Crystal & Symmetry & Case & Theory & Result & experiment \\
\hline
hexagonal NaCs6SbTe & P-6, No. 174 & - & r²SCAN & calculated density 3.21 g/cm³; signed distance to the hull of all other phases (positive above) 36 meV atom⁻¹; cohesive energy per atom 1.73 eV/atom & - \\
rhombohedral FeNaS2 & R3, No. 146 & - & r²SCAN & calculated density 2.25 g/cm³; signed distance to the hull of all other phases (positive above) 67 meV atom⁻¹; cohesive energy per atom 3.75 eV/atom & - \\
CoRuSi2 & P21 & - & r²SCAN & calculated density 7.47 g/cm³; signed distance to the hull of all other phases (positive above) 15 meV atom⁻¹; cohesive energy per atom 5.64 eV/atom & - \\
monoclinic ZnBa3S4 & P21/m, No. 11 & - & r²SCAN & calculated density 4.41 g/cm³; signed distance to the hull of all other phases (positive above) 32 meV atom⁻¹; cohesive energy per atom 4.47 eV/atom & - \\
rhombohedral Ni3Fe2RbAs2 & R-3m, No. 166 & - & r²SCAN & calculated density 6.35 g/cm³; cohesive energy per atom 3.97 eV/atom; D(E_F) 0.56 per eV per atom & - \\
orthorhombic TiB4 & Cmcm, No. 63 & - & PBE & calculated density 3.84 g/cm³; signed distance to the hull of all other phases (positive above) 123 meV atom⁻¹; cohesive energy per atom 6.57 eV/atom; D(E_F) 0.07 per eV per atom & - \\
tetragonal HoB2C2 & P4/mbm, No. 127 & - & PBE & calculated density 6.93 g/cm³; signed distance to the hull of all other phases (positive above) -11 meV atom⁻¹; D(E_F) 0.18 per eV per atom & - \\
rhombohedral AlNaS2 & R-3m, No. 166 & - & r2SCAN+rVV10 & calculated density 2.69 g/cm³; signed distance to the hull of all other phases (positive above) 16 meV atom⁻¹; cohesive energy per atom 4.16 eV/atom & - \\
monoclinic VCrLa2O6 & C2/m, No. 12 & - & r2SCAN+U & calculated density 6.62 g/cm³; signed distance to the hull of all other phases (positive above) 4 meV atom⁻¹ & - \\
tetragonal Co4CaCsP4 & P4/mmm, No. 123 & - & r²SCAN & calculated density 5.02 g/cm³; signed distance to the hull of all other phases (positive above) 22 meV atom⁻¹; cohesive energy per atom 4.21 eV/atom; D(E_F) 0.45 per eV per atom & - \\
triclinic AuSbF8 & P-1, No. 2 & - & r2SCAN+D4 & calculated density 5.22 g/cm³ & - \\
alpha-CsCrI3 & P63/mmc & - & PBE & calculated density 4.58 g/cm³; signed distance to the hull of all other phases (positive above) 65 meV atom⁻¹; cohesive energy per atom 2.56 eV/atom; D(E_F) 0.56 per eV per atom & - \\
tetragonal AlSc2 & I4/mmm, No. 139 & - & r²SCAN & calculated density 3.04 g/cm³; signed distance to the hull of all other phases (positive above) 54 meV atom⁻¹; cohesive energy per atom 4.20 eV/atom; D(E_F) 0.54 per eV per atom & - \\
tetragonal MnAl (manganese aluminum) & P4/mmm, No. 123 & nonmagnetic calculation & r²SCAN & calculated density 5.62 g/cm³; cohesive energy per atom 3.24 eV/atom; D(E_F) 1.608 per eV per atom & MnAl (τ (L1_0), P4/mmm): density 5.2 g/cm³ \\
ZrBeC & P63/mmc & - & r²SCAN & calculated density 5.99 g/cm³; signed distance to the hull of all other phases (positive above) 71 meV atom⁻¹; cohesive energy per atom 6.34 eV/atom; D(E_F) 0.11 per eV per atom & - \\
orthorhombic CoMo3B3 & Cmcm, No. 63 & - & r2SCAN+rVV10 & calculated density 8.88 g/cm³; signed distance to the hull of all other phases (positive above) -5 meV atom⁻¹; cohesive energy per atom 6.48 eV/atom; D(E_F) 0.45 per eV per atom & - \\
hexagonal PtYAs & P63mc, No. 186 & - & r²SCAN & calculated density 9.80 g/cm³; signed distance to the hull of all other phases (positive above) 15 meV atom⁻¹; cohesive energy per atom 5.59 eV/atom; D(E_F) 0.24 per eV per atom & - \\
hexagonal Hf3N4 (trihafnium tetranitride) & P63/m, No. 176 & - & PBE & calculated density 8.27 g/cm³; signed distance to the hull of all other phases (positive above) 110 meV atom⁻¹; cohesive energy per atom 7.24 eV/atom & Hf3N4 (cubic (c-Hf3N4), I-43d): density 13.06 g/cm³ \\
orthorhombic CdHgSrF6 & Imm2, No. 44 & - & r2SCAN+rVV10 & calculated density 6.66 g/cm³; signed distance to the hull of all other phases (positive above) 15 meV atom⁻¹; cohesive energy per atom 3.84 eV/atom & - \\
cubic Ti2Sc2As3 & I213, No. 199 & - & r²SCAN & calculated density 5.52 g/cm³; signed distance to the hull of all other phases (positive above) 165 meV atom⁻¹; cohesive energy per atom 4.87 eV/atom; D(E_F) 0.74 per eV per atom & - \\
tetragonal Al2Fe5Ta & I41md, No. 109 & - & r²SCAN & calculated density 8.34 g/cm³; signed distance to the hull of all other phases (positive above) 92 meV atom⁻¹; cohesive energy per atom 4.95 eV/atom; D(E_F) 0.51 per eV per atom & - \\
LuNi2Al5 & Immm & - & PBE & calculated density 5.49 g/cm³; signed distance to the hull of all other phases (positive above) 31 meV atom⁻¹; cohesive energy per atom 4.39 eV/atom; D(E_F) 0.30 per eV per atom & - \\
NiAs-type titanium(II) telluride & - & - & PBE & calculated density 6.82 g/cm³; signed distance to the hull of all other phases (positive above) 110 meV atom⁻¹; cohesive energy per atom 4.46 eV/atom; D(E_F) 0.78 per eV per atom & - \\
tetragonal Co2NaAs2 & I4/mmm, No. 139 & - & r²SCAN & calculated density 5.68 g/cm³; cohesive energy per atom 3.56 eV/atom; D(E_F) 0.39 per eV per atom & - \\